When vacancy-mediated migration of iron in CMo2 [Pbcn] (substituting for Mo, with an Mo vacancy partner, cell setting a < c < b) is calculated with optB86b-vdW on r2SCAN geometries, the magnetic moment of Fe (in the lowest state) is 1.63 μB. We ran RPBE on r2SCAN geometries on the point defect Fe_Si in Si3Ti5 [P6_3/mcm] and found that its magnetic moment of Fe is 1.19 μB. We ran RPBE on r2SCAN geometries on the point defect Fe_Ni in Al3Ni2 [P-3m1] and found that its magnetic moment of Fe is 0.7 μB. When vacancy-mediated migration of iron in NbSi2 [P6_222] (Nb-site substitutional–vacancy pair, vacancy also on the Nb site) is calculated with optB86b-vdW on r2SCAN geometries, the magnetic moment of Fe (at the transition state) is 0 μB.